DFT results

Within PBEsol, B1 YSe is found to have an electronic density of states near the Fermi level (within about 0.4 eV) of 0.486 states/eV per atom and a maximum phonon frequency at Γ (simulation cell) of 212.9 cm-1. Within optB88-vdW, tetragonal NbZr₂CN₂ (space group I4mm) (remark: doubtful: it includes the strain energy of another functional's geometry) is found to have a formation enthalpy of -1.41 eV atom⁻¹. Within Stillinger-Weber (force field), tetragonal Cd₄HgSe₅ (space group I-4) is found to have a B0 of 53 GPa. hexagonal HfNi₆Al (space group P-6m2) was studied in MACE-MPA-0 (machine-learned potential), where its atomic volume equals 12.2 Å^3/atom. orthorhombic Li₃Lu₂ScPt₃Sn₃ (space group Imm2) was studied in r²SCAN+SOC (remark: doubtful: it includes the strain energy of another functional's geometry), where its formation enthalpy equals -0.98 eV atom⁻¹. Within r²SCAN, tetragonal AgCd₂AlTe₄ (space group I-42m) (+3% biaxial strain in the (001) plane, other dimensions held) is found to have a frequency of the lowest Γ-point optical mode (negative values denote imaginary frequencies) of 36.52 cm-1. Within PBEsol, rhombohedral Ga₃AlP₄ (space group R3m) (-1.6% uniaxial strain along [0001]) is found to have a total energy per atom referenced to zero strain of 2.709 meV atom⁻¹ and an applied uniaxial stress (σ > 0 for tension) of -2.524 GPa. Within HSE06, SbBP2 (space group P3m1) is found to have an electronic density of states near the Fermi level (within about 0.2 eV) of 0.284 states/eV per atom.